Simulation summary

a 7-layer stack of WSe2 in AbA BcB CaC AbA BcB CaC AbA stacking (sites lettered from the bottom, anions in capitals) was studied in r²SCAN+rVV10 (remark: not checked against measurements), where its avg. ESP at layer 5 atoms minus avg. ESP at layer 4 atoms (bottom-up numbering) equals -49.7 mV, its number of electrons transferred per unit area from layer 4 to layer 5 above it equals 1.47 ×10¹² cm⁻², its avg. ESP at layer 6 atoms minus avg. ESP at layer 5 atoms (bottom-up numbering) equals -49.6 mV, its number of electrons transferred per unit area from layer 5 to layer 6 above it equals 1.46 ×10¹² cm⁻², its avg. ESP at layer 7 atoms minus avg. ESP at layer 6 atoms (bottom-up numbering) equals -55.1 mV and its number of electrons transferred per unit area from layer 6 to layer 7 above it equals 1.50 ×10¹² cm⁻².
Within r²SCAN+rVV10, an 8-layer stack of H-MoTe2 in AbA BcB CaC AbA BcB CaC AbA BcB stacking (atomic planes listed from the bottom, A/B/C for anions and a/b/c for cations) (remark: not checked against measurements) is found to have an avg. ESP at layer 5 atoms minus avg. ESP at layer 4 atoms (bottom-up numbering) of -52.9 mV, a number of electrons transferred per unit area from layer 4 to layer 5 above it of 1.57 ×10¹² cm⁻², an avg. ESP at layer 6 atoms minus avg. ESP at layer 5 atoms (bottom-up numbering) of -53.0 mV, a number of electrons transferred per unit area from layer 5 to layer 6 above it of 1.57 ×10¹² cm⁻², an avg. ESP at layer 7 atoms minus avg. ESP at layer 6 atoms (bottom-up numbering) of -52.7 mV and a number of electrons transferred per unit area from layer 6 to layer 7 above it of 1.56 ×10¹² cm⁻².
a 7-layer stack of BN in Ab Bc Ca Ab Bc Ca Ab stacking (atomic planes listed from the bottom, A/B/C for anions and a/b/c for cations) was studied in r²SCAN+rVV10 (remark: not checked against measurements), where its avg. ESP at layer 5 atoms minus avg. ESP at layer 4 atoms (bottom-up numbering) equals 124.9 mV, its number of electrons transferred per unit area from layer 4 to layer 5 above it equals -3.24 ×10¹² cm⁻², its avg. ESP at layer 6 atoms minus avg. ESP at layer 5 atoms (bottom-up numbering) equals 122.1 mV, its number of electrons transferred per unit area from layer 5 to layer 6 above it equals -3.21 ×10¹² cm⁻², its avg. ESP at layer 7 atoms minus avg. ESP at layer 6 atoms (bottom-up numbering) equals 93.6 mV and its number of electrons transferred per unit area from layer 6 to layer 7 above it equals -2.95 ×10¹² cm⁻².
Within r²SCAN+rVV10, a 5-layer stack of MoS2 in AbA CaC AbA CaC AcA stacking (atomic planes listed from the bottom, A/B/C for anions and a/b/c for cations) (remark: not checked against measurements) is found to have an avg. ESP at layer 5 atoms minus avg. ESP at layer 4 atoms (bottom-up numbering) of -7.7 mV and a number of electrons transferred per unit area from layer 4 to layer 5 above it of 0.10 ×10¹² cm⁻².